First-principles data

1. tetragonal (P42/nmc) ZrO2 with Y on 12.5% of the cation sites and compensating vacancies on 3.12% of the O sites, with the dopants filling adjacent cation planes in turn, normal to the polar phase's a axis, stress-free, Zr28Y4O62 cell: HSE06 (remark: the same calculation in r2SCAN+rVV10 missed its lab check; the tetragonal cell is distorted, and is tetragonal only on average) average clamped static dielectric constant 35.5, smallest principal component of the clamped static dielectric tensor 23.7, intermediate principal value of the clamped static dielectric tensor 33.9, highest principal static k value at fixed strain 48.8
2. Sc-substituted GaN in the rocksalt structure (Sc cation-site fraction 25%), stress-free, one quasi-random Ga36Sc12N48 cell: r2SCAN+rVV10 (remark: this method missed its lab check) energy relative to the wurtzite phase 481.6 meV per formula unit
3. gaseous SnCl(NMe2)2⁺, singlet, cation of: chlorobis(dimethylamido)tin: ωB97M-V//ωB97X-D3(BJ) (remark: a ground state's spin is unsure) relative electronic energy of the triplet (singlet = 0) 0.05 eV
4. ordered Sc$_{0.125}$Al$_{0.875}$N (space group Cm), silver incorporated on the scandium sublattice, an ordered alloy: HSE06 no-phonon line energy for electron trapping by the defect in charge state -1 2.76 eV, E$_{rel}$ (e⁻ capture at q = -1) 0.55 eV, average phonon energy ⟨ħω⟩ for electron trapping at a defect of charge -1 83 meV, lower limit on the Huang–Rhys factor for electron capture by a center of charge -1 6.6, classical ΔE$_b$ for nonradiative electron capture at charge -1 2.22 eV, luminescence peak if a centre of charge -1 captures an electron radiatively 2.21 eV
5. gas-phase reaction CoCp(CO) + SiH3NHSiH3 → CoH(N(SiH3)2)Cp(CO), second reactant: a molecular model of an imide bridge; surface modeled: silicon nitride: r2SCAN-D4//ωB97X-D3(BJ) (remark: not checked against measurements) enthalpy of activation at 298 K (singlet pathway, from separated reactants) 22.5 kJ mol⁻¹
6. a-SiO$_2$ (4.1 OH/nm²), reaction Mo(PhEt)2 → Mo(PhEt)* + PhEt (Mo(PhEt)2 = bis(ethylbenzene)molybdenum), 1.45 nm² cell, gas at 10 Pa: transition-state theory on HSE06-D3(BJ)//r2SCAN+rVV10 (remark: r2SCAN+rVV10 missed its lab check on sticking probabilities; a lower path may exist; from a constrained structure, not a true saddle; one patch of a glass that a learned potential made; the slab has a lower form; with estimated vibrations) common logarithm of the net per-site reaction rate in s⁻¹ at 150 °C, competition from other reactions ignored -17.3, common logarithm of the net per-site reaction rate in s⁻¹ at 250 °C, competition from other reactions ignored -14.2, common logarithm of the net per-site reaction rate in s⁻¹ at 350 °C, competition from other reactions ignored -12.3, common logarithm of the net per-site reaction rate in s⁻¹ at 450 °C, competition from other reactions ignored -10.9
7. the gas-phase dissociation SiF2ClI → SiF2Cl + I: r2SCAN-D4//ωB97X-D3(BJ) (remark: not checked against measurements) D_0 3.20 eV
8. a-Ta$_2$O$_5$ (4.7 OH/nm²), reaction O-H* + MoCl5 → O-MoCl4* + HCl at a full inhibitor layer of (dimethylamino)trimethylsilane (bound by SiMe3(NMe2) + H* → SiC3H9* + C2H7N; 3.9 per nm²), 1.27 nm² cell: optB88-vdW//r2SCAN+rVV10 (remark: not checked against measurements; a surface atom is drawn up, over an unknown barrier; from a constrained structure, not a true saddle; one patch of a glass that a learned potential made; the slab has a lower form) transition-state energy relative to the separated reactants 3.46 eV, barrier height measured from the adsorbed state 4.16 eV, inhibitor-induced shift in transition-state energy (inhibited minus uninhibited surface, each at its best site) 5.56 eV
9. monoclinic Ga$_2$O$_3$, zirconium incorporated on the gallium sublattice, on the 4i site with 6 O neighbours at a mean 2.00 Å, in the growth that favours it most, with chemical potentials relative to the elements of -4.51 eV for Zr and -0.17 eV for Ga: r2SCAN with HSE06 band edges (remark: not checked against measurements) formation energy in the +1 charge state with the Fermi level at the valence band maximum -2.56 eV, energy of defect formation with the Fermi level at the gap centre -0.46 eV
10. the reaction MoO2Br2(g) + 5 SiH2Cl2(g) → MoSi2(s) + SiBr2(g) + 2 SiO(g) + 10 HCl(g): optB88-vdW//rev-vdW-DF2 (remark: this method missed its lab check, putting depositions too far uphill) ΔE$_{el}$ for the reaction 10.01 eV, free energy of reaction, ΔG$_r$, at 200 °C and a partial pressure of 1 bar for each gas 5.44 eV, free energy of reaction, ΔG$_r$, at 300 °C and a partial pressure of 1 bar for each gas 4.54 eV, free energy of reaction, ΔG$_r$, at 400 °C and a partial pressure of 1 bar for each gas 3.65 eV
11. dissociative electron capture by gaseous CHBrI$_2$ to give CHBrI + I⁻: CCSD(T)//ωB97X-D3(BJ) (remark: not checked against measurements) thermodynamic threshold energy at 0 K -1.05 eV
12. wurtzite GaN, calcium incorporated on the gallium sublattice neighboring a nitrogen vacancy, net spin 1 μB at charge +1 and 0 μB at charge 0: r2SCAN (remark: this method missed its lab check) (+1/0) donor level above the valence band 0.41 eV, (+1/0) donor level below the conduction band 1.95 eV
13. C-type Y$_2$O$_3$, yttrium vacancy, charge 0, spin 1/2, on the Y site with 6 O at a mean 2.28 Å, about C2 symmetry, nucleus: Y with 6 O at 2.16 to 2.57 Å, 2.57 Å from the atom with the most spin, mean of 2 alike: PBEsol on HSE06 geometries Voronoi atomic spin population ρ -0.001 electrons
14. CH$_3$* + NH$_2$* formation from CH$_3$NH$_2$* on the (10$\bar{1}$1) plane of ε-TaN with a terminating N layer: rev-vdW-DF2 d(C–N) at the transition state for the bond being cleaved 1.96 Å, rigid-slab imaginary frequency at the first-order saddle point, given as a positive number 667 cm-1, Bader charge on the adsorbate in the transition state (net) -0.29 e, zero-point energy contribution to the forward activation barrier -0.16 eV
15. clean Cu(111) surface, (cyclopentadienyl)tris(dimethylamido)hafnium adsorbed on a full inhibitor layer of 1-octanethiol (bound by OctSH → C8H17S* + ½ H2; 6.1 per nm²), 1.48 nm² cell: optB88-vdW//r2SCAN+rVV10 (remark: not checked against measurements) molecular ΔE$_{ads}$ (negative for binding) -0.72 eV
16. a-Ga-Zn-O (cation ratio Ga:Zn = 2:1), H atom (of a hydroxyl; nearest O at 1.010 and 1.61 Å; its O has Ga at 2.10 Å (which has 5 O), Ga at 2.10 Å (3 O), Ga at 2.13 Å (5 O)) at interstitial H (charge -1; as a hydroxyl; nearest metals Ga at 2.4 Å, Ga at 2.4 Å, Ga at 2.5 Å, Ga at 2.5 Å and Ga at 2.6 Å): HSE06 on r2SCAN geometries (remark: such values missed their lab check, which had only other elements; a learned potential made the glass; metals trap two of the electrons, and in HSE06 such forms are almost never as stable as charge +1) electric quadrupole coupling constant C_Q of the ²H nucleus 0.168 MHz, quadrupolar asymmetry 0.06